First-principles data

Compound; Symmetry; System; Method; Remark; Result
amorphous In-Ga-Zn oxide (In:Ga:Zn = 1:1:2); -; "O atom (bonded to 2 Ga and 1 Zn; 3.90 Å from the defect) at an O vacancy holding one H (charge -1; as H on metal; the missing O was bonded to 1 In, 1 Ga and 2 Zn; nearest metals In at 1.6 Å, Ga at 1.6 Å, Zn at 2.5 Å, Ga at 2.9 Å and Zn at 2.9 Å)"; r2SCAN; "not checked against measurements; a learned potential made the glass; metals trap two of the electrons, and in HSE06 such forms are almost never as stable as charge +1; without the cell's charged background, about 0.2 eV higher per unit of positive charge; with the core hole its sign may differ"; "initial-state O 1s binding-energy shift (relative to its element's mean in the defect-free film) -0.11 eV; initial-state O 1s binding-energy shift (relative to the same atom without the defect) 0.06 eV"
amorphous In-Zn-O with In:Zn = 2:1; -; "O atom (bonded to 3 In; 2.82 Å from the defect) at an O vacancy holding two H (charge +2; as one H on metal and a hydroxyl; the missing O was bonded to 2 In and 2 Zn; nearest metals Zn at 2.2 Å, In at 2.2 Å, Zn at 2.3 Å, In at 2.6 Å and In at 2.9 Å)"; r2SCAN; "not checked against measurements; a learned potential made the glass; includes a lasting rearrangement of the glass; without the cell's charged background, about 0.2 eV higher per unit of positive charge; with the core hole its sign may differ"; "initial-state O 1s binding-energy shift (relative to its element's mean in the defect-free film) -0.01 eV; initial-state O 1s binding-energy shift (relative to the same atom without the defect) 0.22 eV"
diamond cubic silicon; Fd-3m; complex of interstitial Fe and a substitutional C dopant (Feᵢ–C_{Si}), total spin moment of 3 μB in the +1 charge state and 2 μB in the 0 charge state, with a metastable structure in the +1 charge state; HSE06; "the pair isn't bound at some charges; from an extrapolated curve; such barriers missed their lab check, and real ones can be far lower"; classical capture barrier from the configuration-coordinate curves (hole capture at charge 0) 0.98 eV
corundum (alumina); -; complex of La at the Al position and La at the Al position (LaAl–LaAl), charge +1, spin 1/2, about C1 symmetry, nucleus: O with 4 Al at 1.84 to 1.99 Å, 2.57 Å from the atom with the most spin; r2SCAN on HSE06 geometries; in a test radical the isotropic part was over 25% off the all-electron value; "isotropic ¹⁷O hyperfine coupling a -4.72 MHz; axial ¹⁷O hyperfine coupling b (A∥ = a + 2b) -5.64 MHz"
(101)-oriented alpha-cristobalite SiO₂ with 4.9 Q3 Si-OH surface sites per nm²; -; "band of the bend of OH bonded to Si (mixed with the Si-O stretch of OH bonded to Si; motion of the slab's own bonds; one mode per cell) at the reacting site before the step O-SiMe3* + SiH2Cl2 → O-SiH2Cl* + SiMe3Cl (earlier: SiMe3(NMe2) binds at O-H and loses NMe2 as HNMe2), A_cell = 1.6 nm²"; r2SCAN+rVV10; such values missed their lab check in r2SCAN+rVV10; harmonic wavenumber 980 cm-1
zircon-type ZrSiO₄; -; complex of La at the Zr position and F at the O position (LaZr–FO), charge +1, spin 1/2, about C1 symmetry, nucleus: O with 1 Si at 1.65 Å and 1 Zr at 2.11 Å, with the most spin; r2SCAN on HSE06 geometries; the defect's images may have set the spin's place; "quadrupole coupling eQVzz/h of ¹⁷O -7.65 MHz; net spin on the atom (in its Voronoi cell) 0.487 electrons"
W4 cluster adsorbed on clean alpha-MoO₃(010); -; lowest-energy structure found, unreacted with the surface; rev-vdW-DF2; "the same calculation in r2SCAN+rVV10 missed its lab check; an atom lies within the surface; includes a change of depth between the clusters; a larger cell may hold a lower, longer shape; rests on an intact structure that is metastable against reacting with the surface"; energy to split into adsorbed clusters of 2 and 2 atoms -0.27 eV
Ir(111)-(2×2) with 0.25 ML of O in fcc sites; -; Ti atom (bonded to 4 F, and to O of the surface) of intact adsorbed TiF4, 0.98 nm⁻² coverage; RPBE ΔSCF on r2SCAN+rVV10 geometries; "its lab check passed, but had no case like this; partly dissociated, with a bond stretched by over 18%; its calibration, in a metal, may not carry over; a bond of the surface opens; less sure for a transition metal in a compound"; core-level Ti 2p3/2 binding energy (from the Fermi level, calibrated to one measured line) 456.12 eV
reaction Al(dmap)Cl2* → Al(dmap)Cl* + Cl* on Al/Cu-terminated η2-CuAl(001) (axes b < c < a); -; dmap: 1-dimethylamino-2-propoxide; rev-vdW-DF2; this method puts whole depositions too far uphill; reaction energy (each species adsorbed separately) -0.17 eV
AlAs (F-43m) at a substitutional Cd doping level of 6.8×10²⁰ cm⁻³ (Al-site dopant fraction x = 3.12%); -; periodic neutral impurities, r2SCAN lattice of the undoped host, spin-orbit coupling neglected; LAK on r2SCAN geometries; not checked against measurements; "Fermi level below the valence band edge 0.114 eV; Fermi level below the conduction band edge 2.171 eV"
monoclinic arsenic telluride; -; interstitial Pt (Ptᵢ); r2SCAN+rVV10; -; "distance from the Pt atom to its nearest neighbour, Te (charge +4) 2.70 Å; distance from the Pt atom to its nearest neighbour, As (charge +3) 2.46 Å; distance from the Pt atom to its nearest neighbour, As (charge +2) 2.47 Å; distance from the Pt atom to its nearest neighbour, As (charge 0) 2.47 Å"
GaP (F-43m) at a substitutional Sn doping level of 7.7×10²⁰ cm⁻³ (Ga-site dopant fraction x = 3.12%); -; periodic neutral impurities, r2SCAN lattice of the undoped host, spin-orbit coupling neglected; HSE06 on r2SCAN geometries; this method missed its lab check; "optical effective mass (undoped host with as many electrons in rigid bands) 0.420 m_e; unscreened plasma energy (undoped host with as many electrons in rigid bands) 1.59 eV"
clean m-ZrO₂(-111); -; "surface Zr atom (bonded to 6 O, and to O of the adsorbate; 1.3 Å below the adsorbate-free surface's top heavy atom) beside intact adsorbed EtCOOH, 0.75 nm⁻² coverage"; r2SCAN ΔSCF on r2SCAN+rVV10 geometries; "its lab check passed, but had no case like this; at best metastable, as a reacted form is lower; a bond of the surface opens; less sure for a transition metal in a compound"; "core-level Zr 3d5/2 binding-energy shift (relative to the substrate's own line) 0.09 eV; initial-state part of the Zr 3d5/2 shift (relative to the substrate's own line) -0.03 eV; final-state (screening) part of the Zr 3d5/2 shift (relative to the substrate's own line) 0.12 eV"
a-In–Ga–Zn–O with cation ratio In:Ga:Zn = 2:1:2; -; "O atom (bonded to 2 In and 1 Ga; 2.88 Å from the defect) at interstitial H (charge +1; as a hydroxyl; nearest metals Zn at 2.5 Å, Zn at 2.5 Å, Ga at 2.5 Å, In at 2.7 Å and In at 3.2 Å)"; r2SCAN; "not checked against measurements; a learned potential made the glass; without the cell's charged background, about 0.2 eV higher per unit of positive charge; with the core hole its sign may differ"; "initial-state O 1s binding-energy shift (relative to its element's mean in the defect-free film) 0.05 eV; initial-state O 1s binding-energy shift (relative to the same atom without the defect) 0.07 eV"
Re adatom on free-standing monolayer 2H-WSe₂; -; -; HSE06; -; "most stable charge with Fermi level in mid gap 0.00 e; highest stable charge 1 e; lowest stable charge -1 e"
an extra Nb atom in amorphous Ti38B25N37; -; relaxed from the largest voids, mean over sites; RPBE on r2SCAN geometries; "not checked against measurements; a learned potential made the glass; the glass settled further at some sites"; solution energy (against bulk Nb) -0.31 eV
Cl-terminated m-HfO₂(-111) (9.2 Cl nm⁻²); -; ligand transfer Cl* + SiI(CH3)3 → I* + SiCl(CH3)3, which hands I to a top Hf atom (originally bonded to 4 O and 3 Cl), A = 1.31 nm² per surface cell; r2SCAN+rVV10; "not checked against measurements; includes the strain of a crowded layer"; adsorption energy before reaction (negative if bound) -0.41 eV
clean (110) facet of rutile SnO₂; -; band of the Hf-Cl stretch of Cl bonded to Hf (one mode per cell) at the reacting site after the step HfCl4 → HfCl3* + Cl*, A_cell = 1.3 nm²; rev-vdW-DF2; "such values missed their lab check in r2SCAN+rVV10; the product may have lower forms"; harmonic wavenumber 393 cm-1
amorphous In-Zn oxide (In:Zn = 1:1); -; "Zn atom (bonded to 4 O; 2.29 Å from the defect) at an O vacancy (charge 0; the missing O was bonded to 2 In and 2 Zn; nearest metals Zn at 1.7 Å, In at 1.8 Å, In at 2.1 Å, Zn at 2.3 Å and Zn at 3.0 Å)"; HSE06 on r2SCAN geometries; "such values missed their lab check; a learned potential made the glass; the sign means little, as η is near 1"; quadrupole coupling C_Q of ⁶⁷Zn 20.7 MHz
a-In–Ga–Zn–O with cation ratio In:Ga:Zn = 1:3:6; -; "O atom (bonded to 1 Ga and 3 Zn; 3.66 Å from the defect) at an O vacancy (charge 0; the missing O was bonded to 1 In, 1 Ga and 2 Zn; nearest metals In at 1.6 Å, Ga at 1.9 Å, Zn at 2.1 Å, Zn at 2.1 Å and Zn at 3.5 Å)"; HSE06 on r2SCAN geometries; "such values missed their lab check; a learned potential made the glass"; quadrupole coupling C_Q of ¹⁷O 2.69 MHz
gas-phase abstraction Cu(Me-amd) + Cl → Cu(CH₃NC(CH₂)NCH₃) + HCl; -; Me-amd: N,N'-dimethylacetamidinate; ωB97X-D3(BJ); -; "C-H distance (reacting bond in the first reactant) 1.10 Å; C-H Mayer bond order (reacting bond in the first reactant) 0.94; Hirshfeld charge on the Cu in the first reactant 0.38 e; Hirshfeld charge on the C at the reaction site in the first reactant -0.11 e"
aqueous cleavage of the Si-Si bond of Si(OH)₃-SiH₂PH₂ (a cluster model of phosphorus-doped silicon) by OH⁻; -; 3 extra explicit H2O, [etchant] = 1 M, associative pathway; r2SCAN-D4/SMD//B3LYP-D4; this method missed its lab check; "Gibbs energy barrier at 25 °C (largest rise from the reactants or any minimum reached first) 55.6 kJ/mol; log10 of the Eyring rate per bond in s⁻¹ (25 °C, 1 mol/L of etchant) 3.1"
beta-Ga2O3; C2/m; Sn on Ga's site next to a vacancy of O, on the Ga site with 4 O neighbours at a mean 1.84 Å and the O site with 3 Ga neighbours at a mean 1.91 Å, net spin 1 μB at charge +2 and 0 μB at charge +1, in a metastable form at charge +2; HISS; "one charge is never the lowest (negative U); the pair isn't bound at some charges; the host also self-traps holes; such values missed their lab check"; emission width at 0 K (hole capture at charge +1) 0.48 eV
β-Si₃N₄(0001) (6.0 NH₂/nm², 6.0 NH/nm²); -; "C atom (in C13H17HfO; bonded to 3 C and Hf; one of 2 alike) of the adsorbed product of the step N-H* + Hf(MeCp)2Me(OMe) → N-Hf(MeCp)2(OMe)* + CH4, 0.67 nm⁻² coverage"; r2SCAN ΔSCF on r2SCAN+rVV10 geometries; "not checked against measurements; the product may have lower forms"; initial-state part of the C 1s shift (relative to C bonded to 3 C and Hf in gaseous Hf(MeCp)2Me(OMe)) -0.10 eV